[PBEsol] Cu(111) covered by one pseudomorphic Al monolayer (remark: the added element's arrangement is assumed): work function = 4.02 eV
[HSE06-D3(BJ)//r2SCAN+rVV10] amorphous SiO₂ with a surface Si-CH₃ density of 4.1 nm⁻², etch step (*O)2Si(CH3)2 + HF(g) → (*O)2SiF(CH3) + CH4(g) (HF replacing CH3), reacting Si: initial d(Si-O) = 1.64, 1.65 Å, d(Si-C) = 1.84, 1.85 Å, 1.84 Å bond broken, 1.45 nm² supercell (remark: not checked against measurements; one patch of a glass that a learned potential made; one site of one small amorphous model): adsorption energy before reaction (negative if bound) = -0.39 eV
[ωB97M-V//ωB97X-D3(BJ)] gaseous TeO2(OH)2, name: dihydroxodioxotellurium: O 2p share of the orbital emptied by vertical ionization = 97 %, root-mean-square radius of the orbital emptied by vertical ionization = 1.4 Å
[HSE06] N occupying the oxygen site in amorphous 4:2:3 In-Ga-Zn oxide, Fermi level at the conduction band edge, reference states ½N₂ and ½O₂, oxygen site with original nearest neighbors Zn (2.08 Å) and In (2.11, 2.18, 2.21 Å) (remark: a learned potential made the glass; not checked against measurements, and a related check on crystals missed; a single hole may be bound too weakly; one site in one model): formation energy (charge 0) = 4.96 eV